Calculated properties

Task: estimate the PET-OMAD result for Tl2PbSb (P4/nmm).
Answer: rise of pressure for each kelvin at fixed volume and 300 K by a learned potential 2.82 MPa/K